monoclinic Hf2ZrS4Se2 (space group Cm), two-dimensional structure, 2-layer; r2SCAN+rVV10 (remark: doubtful); electron affinity χ: 5.12 eV
trigonal PbBiSbO6 (space group P312); SCAN; hole effective mass (harmonic mean over directions): 0.667 m_0; energy of mixing ΔE_mix (reference states: PbSb2O6 and PbBi2O6, both in space group P-31m): 6.544 meV per atom
tetragonal AuCu2(001) surface (space group I41/amd), film thickness 17.2 Å; DFT (PBEsol) (remark: doubtful); DOS within ~0.2 eV of EF: 0.371 states/eV per atom
rhombohedral TaW (space group R3); EAM (force field); cell volume per atom: 17.4 Å^3/atom
orthorhombic Ti2TaAl3(010) surface (space group Cmmm), film thickness 11.9 Å; MS-B86bl; DOS within ~0.2 eV of EF: 0.708 states/eV per atom
cubic Bi5S8 (space group F-43m), neutral Vac_{Bi} (6-fold site), Bi-rich environment, 26 atoms per supercell; DFT (r2SCAN); ΔEf: 4.12 eV
TaNb5Te8 (space group Pm); DFT (r2SCAN); average nearest-neighbor distance around Nb (CN = 8): 2.891 angstrom; average nearest-neighbor distance around Ta (CN = 8): 2.884 angstrom
trigonal SnHgS2 (space group P-3m1); hybrid DFT (HSE06) (remark: doubtful: it relaxed to a cell whose proportions differ from the given one's by over 8%); cell volume per atom: 28.9 Å^3/atom